a-InGaZnO4 at a low density of 5.53 g/cm³, O atom (bonded to 2 In and 1 Zn; 2.70 Å from the defect) at interstitial H (charge -1; as H on metal; nearest metals In at 2.0 Å, In at 2.0 Å, Zn at 2.4 Å, Zn at 2.9 Å and In at 3.1 Å) / r²SCAN (remark: such values missed their lab check; a learned potential made the glass; usually not the lowest form at this charge) / ¹⁷O quadrupole coupling C_Q (eQV_zz/h): 4.56 MHz / quadrupolar asymmetry: 0.43